Computed values

Compound & System & Theory & Remark & Segregation energy from the film center, negative if favorable [eV per Sr] \\
\hline
free-standing 6-cation-layer (0001) slab of hexagonal P-3m1 La2O3 & indexed on a 3.9 × 3.9 × 6.1 Å cell, 2×2 cell, bare, doped with 2 Sr for La and 1 O vacancy per 53 Å² cell, dopants in the second cation layer & one-shot HSE06 on r2SCAN+rVV10 orbitals and geometries & the same calculation in r2SCAN+rVV10 missed its lab check & -0.003 \\